DFT results

- low quartz (SiO2), Al–C defect pair (AlSi–CSi), charge -1, C1 symmetry, local vibrational mode: the highest of 5, mainly a stretch of O-C: r2SCAN (remark: may lie within the host's longitudinal optical band) share of the mode's kinetic energy (on the defect's C) 0.41, share of the mode's kinetic energy (on an O 1.32 Å from the defect's C) 0.29, angle of the motion from the c axis (for the defect's C) 42 degrees
- alpha-Al2O3, C–C defect pair (CAl–CAl), charge +2, Ci symmetry, local vibrational mode: the 5th highest of 6, mostly of atoms other than the defect's C and C: r2SCAN share of the mode's kinetic energy (on an O 1.32 Å from the defect's C, the higher in share of 2 such) 0.17, share of the mode's kinetic energy (on an O 1.32 Å from the defect's C, the lower in share of 2 such) 0.17, share of the mode's kinetic energy (on an O 1.31 Å from the defect's C, the higher in share of 2 such) 0.16, share of the mode's kinetic energy (on an O 1.31 Å from the defect's C, the lower in share of 2 such) 0.16, share of the mode's kinetic energy (on an O 1.27 Å from the defect's C, the higher in share of 2 such) 0.15, share of the mode's kinetic energy (on an O 1.27 Å from the defect's C, the lower in share of 2 such) 0.15
- β-Si3N4, C–C defect pair (CSi–CSi), charge -4, C1 but nearly Cs symmetry, local vibrational mode: the 5th highest of 5 found about its light atoms, in a phonon gap: r2SCAN (remark: the structure may be metastable in r2SCAN; further local modes may be missing; may lie within the host's longitudinal optical band) share of the mode's kinetic energy (on an N 1.43 Å from the defect's C, the higher in share of 2 such) 0.21, share of the mode's kinetic energy (on an N 1.43 Å from the defect's C, the lower in share of 2 such) 0.17, share of the mode's kinetic energy (on the defect's C nearest to N) 0.11, share of the mode's kinetic energy (on the defect's C nearest to C) 0.10, share of the mode's kinetic energy (on a nearby Si, the highest in share of 3 such) 0.09, share of the mode's kinetic energy (on a nearby Si, the 2nd highest in share of 3 such) 0.08
- AlAs, O–H defect pair (O_As–H_i), charge 0, Cs symmetry, local vibrational mode: the 6th highest of 10 found about its light atoms, mostly of atoms other than the defect's H and O, in a phonon gap: r2SCAN (remark: further local modes may be missing) share of the mode's kinetic energy (on an Al 1.88 Å from the defect's O, the higher in share of 2 such) 0.21, share of the mode's kinetic energy (on an Al 1.88 Å from the defect's O, the lower in share of 2 such) 0.20, share of the mode's kinetic energy (on an Al 1.86 Å from the defect's H) 0.11, share of the mode's kinetic energy (on a nearby Al, the higher in share of 2 such) 0.11, share of the mode's kinetic energy (on a nearby Al, the lower in share of 2 such) 0.10, share of the mode's kinetic energy (on a nearby As, the higher in share of 2 such) 0.04
- diamond (C), As–H defect pair (As_C–H_i), charge 0, C3v symmetry, local vibrational mode: the highest of 2, mainly a stretch of As-H: r2SCAN share of the mode's kinetic energy (on the defect's H) 0.99, angle of the motion from a ⟨111⟩ direction (for the defect's H) 1 degrees
- ordered Hf0.5Zr0.5O2 (Pc, no. 7), Y–H defect pair (Y_Hf–H_i), polar orthorhombic phase, Hf and Zr in alternate (001) planes, charge -2, C1 symmetry, local vibrational mode: the 2nd highest of 3: r2SCAN share of the mode's kinetic energy (on the defect's H) 0.95
- GaN, B–Zn defect pair (BGa–ZnGa), charge -1, C1 symmetry, local vibrational mode: the 8th highest of 8, in a phonon gap: r2SCAN share of the mode's kinetic energy (on an N 1.60 Å from the defect's B) 0.36, share of the mode's kinetic energy (on the defect's B) 0.21, share of the mode's kinetic energy (on an N 1.67 Å from the defect's B) 0.13, share of the mode's kinetic energy (on an N 1.68 Å from the defect's B) 0.07, share of the mode's kinetic energy (on an N 1.70 Å from the defect's B) 0.05, share of the mode's kinetic energy (on a nearby Zn) 0.03
- monoclinic HfO2 (P2_1/c, no. 14), N–Ti defect pair (NO–TiHf), charge +3, at a 3-fold site of O, C1 symmetry, local vibrational mode: the only one: r2SCAN (remark: the structure may be metastable in r2SCAN) share of the mode's kinetic energy (on the defect's N) 0.57, share of the mode's kinetic energy (on an O 1.44 Å from the defect's N) 0.24, share of the mode's kinetic energy (on an O 1.45 Å from the defect's N) 0.17